Task: estimate the r²SCAN result for ordered Sn<sub>0.75</sub>Ge<sub>0.25</sub>O<sub>2</sub> (P-4m2) (P = 5 GPa).
Answer: softest optical mode frequency at q = 0 (negative if unstable) 50.50 cm⁻¹, one-third of the trace of the high-frequency dielectric tensor 3.716, directionally averaged long-wavelength refractive index 1.928 and birefringence (n<sub>e</sub> − n<sub>o</sub>) 0.021

Task: estimate the SevenNet-l3i5 (machine-learned potential) result for Ca<sub>2</sub>SiSe<sub>5</sub> (Cm).
Answer: softest optical mode frequency at q = 0 (negative if unstable) 42.83 cm⁻¹

Q: What does r2SCAN+rVV10 give for MnCoS2 (P-4m2)?
A: The softest optical mode frequency at q = 0 (negative if unstable) is 249.0 cm⁻¹.

Q: What does PET-OMat-S (machine-learned potential) give for Sc<sub>3</sub>FeO (Pm-3m)?
A: The softest optical mode frequency at q = 0 (negative if unstable) is 149.1 cm⁻¹.

Q: What does PBEsol give for CuGaSnTe<sub>4</sub> (I-4) (lattice parameters set to CuAlSnTe<sub>4</sub> values)?
A: The softest optical mode frequency at q = 0 (negative if unstable) is 50.34 cm⁻¹.

Task: estimate the MACE-MPA-0 (machine-learned potential) result for Cu<sub>3</sub>N (Pm-3m).
Answer: softest optical mode frequency at q = 0 (negative if unstable) 88.77 cm⁻¹

Task: estimate the r2SCAN+D3(BJ) result for ordered Zr<sub>0.5</sub>Ti<sub>0.5</sub>Se<sub>2</sub> (P2/m) ((100) plane strained biaxially by +1.5%).
Answer: softest optical mode frequency at q = 0 (negative if unstable) -25.18 cm⁻¹

Task: estimate the PET-OMat-S (machine-learned potential) result for Nb<sub>2</sub>FePtSn<sub>2</sub> (I-42d) ((100) plane strained biaxially by -1.5%).
Answer: softest optical mode frequency at q = 0 (negative if unstable) 91.25 cm⁻¹

Q: What does PBEsol give for Na<sub>2</sub>ZnO<sub>2</sub> (I4/mmm)?
A: The softest optical mode frequency at q = 0 (negative if unstable) is 113.6 cm⁻¹, the one-third of the trace of the high-frequency dielectric tensor is 3.285 and the directionally averaged long-wavelength refractive index is 1.812.

Q: What does MACE-MPA-0 (machine-learned potential) give for Al<sub>4</sub>As<sub>3</sub>Bi (P-43m) (lattice parameters set to Ga<sub>4</sub>As<sub>3</sub>Bi values)?
A: The softest optical mode frequency at q = 0 (negative if unstable) is 74.56 cm⁻¹.

Task: estimate the PET-OMat-S (machine-learned potential) result for B2PAs (P-4m2) (+1.5% biaxial strain in the (100) plane, other dimensions held).
Answer: softest optical mode frequency at q = 0 (negative if unstable) 252.4 cm⁻¹

Task: estimate the PBEsol result for V<sub>6</sub>Al<sub>2</sub>C (Immm).
Answer: softest optical mode frequency at q = 0 (negative if unstable) 79.95 cm⁻¹, dimensionless electron–phonon coupling λ<sub>el</sub>-ph 0.308 and electron mean free path (EMFP) at 300 K 3.834 nm

Task: estimate the r²SCAN result for RbLi2YCl6 (R-3) (at 2 GPa).
Answer: softest optical mode frequency at q = 0 (negative if unstable) 54.00 cm⁻¹, one-third of the trace of the high-frequency dielectric tensor 2.548, directionally averaged long-wavelength refractive index 1.596 and birefringence (n<sub>e</sub> − n<sub>o</sub>) -0.081

Task: estimate the SevenNet-0 (machine-learned potential) result for HfVN2 (I41/amd) (remark: not the ground state).
Answer: softest optical mode frequency at q = 0 (negative if unstable) 93.27 cm⁻¹

Task: estimate the AM05 result for SrMg5 (P6/mmm).
Answer: softest optical mode frequency at q = 0 (negative if unstable) 50.50 cm⁻¹

Task: estimate the SevenNet-0 (machine-learned potential) result for Ni<sub>2</sub>AuAl (P4/mmm).
Answer: softest optical mode frequency at q = 0 (negative if unstable) 91.92 cm⁻¹